{"compound": "Ca2Mg(AsO4)2·2H2O", "space_group": "P21/c", "method": "DFT (r2SCAN)", "electrons per atom (filled shells, O 2p)": 5.1, "band centre from the valence band top (filled shells, O 2p) [eV]": -2.10}
{"compound": "SrCa2SnTe4", "space_group": "P2/m", "method": "r2SCAN+rVV10", "elastic constant (C46) [GPa]": 13.4}
{"compound": "tetragonal VZr₄N₄", "space_group": "I4/m, tetragonal", "method": "DFT (r2SCAN)", "nearest neighbours (Zr–N) [Å]": 2.18, "nearest neighbours (V–N) [Å]": 2.19}
{"compound": "monoclinic Sc₆Te₃Se₂S", "space_group": "C2/m, monoclinic", "method": "DFT (r2SCAN)", "plasmonic quality −ε1/ε2 at 633 nm": 0.11, "sunlight absorbed by an opaque piece [%]": 55, "daylight through a 10 nm film [%]": 54, "width of hyperbolic range [eV]": 0.00, "mean interband ε2 from 800 to 2500 nm": 27}
{"compound": "rhombohedral CoLa₂Ba₂Te₂O₁₂", "space_group": "R-3, rhombohedral", "method": "r2SCAN+U", "volume [Å³ per atom]": 14}
{"compound": "monoclinic KMoO₈P₂", "space_group": "P2₁/c, monoclinic", "method": "r2SCAN+U", "nearest neighbours (P–O) [Å]": 1.48, "nearest neighbours (Mo–O) [Å]": 1.68, "nearest neighbours (K–O) [Å]": 2.60}
{"compound": "HfZr3Ge2", "space_group": "Fmm2", "method": "DFT (r2SCAN)", "resistivity times mean free path along worst axis [×10⁻¹⁶ Ω m²]": 29.8}
{"compound": "Li2Mg2US6", "space_group": "C2/m", "method": "DFT (r2SCAN)", "distance to the next valence band [eV]": 0.34}
{"compound": "orthorhombic PtK₂FrO₂", "space_group": "Pnnm, orthorhombic", "method": "r2SCAN shifted to the HSE06 gap", "refractive index at 589 nm (along a)": 1.95, "refractive index at 589 nm (along b)": 2.01, "refractive index at 589 nm (along c)": 1.88}
{"compound": "rhombohedral CoZnLa₂O₆", "space_group": "R-3, rhombohedral", "method": "r2SCAN+U", "calculated least direct gap [eV]": 1.60}
{"compound": "monoclinic Cd₂Cs₂Te₂S", "space_group": "C2/m, monoclinic", "method": "r2SCAN+rVV10 shifted to the HSE06 gap", "calculated onset above band gap [eV]": 0.10, "onset of direct absorption at 10 per μm [eV]": 2.98, "direct absorption at 589 nm [per μm]": 0.00, "efficiency of an ideal solar cell 0.5 μm thick by direct absorption [%]": 10.6}
{"compound": "tetragonal Sr₂Fr₃F₇", "space_group": "I4/mmm, tetragonal", "method": "DFT (r2SCAN)", "volume [Å³ per atom]": 24}
{"compound": "orthorhombic ScBiLaO₂", "space_group": "Cmcm, orthorhombic", "method": "DFT (r2SCAN)", "remark": "elastically unstable", "elastic constant (C44) [GPa]": -0.3, "elastic constant (C55) [GPa]": 34.9, "elastic constant (C66) [GPa]": -4.8}
{"compound": "orthorhombic MnTi₂Si₂", "space_group": "Immm, orthorhombic", "method": "DFT (r2SCAN)", "electrons per atom (filled shells, Ti 3d)": 3.0, "band centre from the Fermi level (filled shells, Ti 3d) [eV]": -1.64, "electrons per atom (filled shells, Mn 3d)": 5.8, "band centre from the Fermi level (filled shells, Mn 3d) [eV]": -2.66, "electrons per atom (filled shells, Si 3p)": 3.1, "band centre from the Fermi level (filled shells, Si 3p) [eV]": -3.68}
{"compound": "Li2TiIr2ZnGa2", "space_group": "P-4m2", "method": "DFT (r2SCAN)", "mean Bader charge (Li) [e]": 0.84, "mean Bader charge (Ti) [e]": 1.43, "mean Bader charge (Ir) [e]": -1.81, "mean Bader charge (Zn) [e]": 0.20, "mean Bader charge (Ga) [e]": 0.16}
{"compound": "monoclinic Sr₂KSbBr₈", "space_group": "P2/m, monoclinic", "method": "r2SCAN+rVV10", "energy above hull [meV/atom]": 76, "cohesive energy [eV/atom]": 3.32, "density [g/cm³]": 3.72, "formation energy with spin-orbit coupling [eV/atom]": -1.696}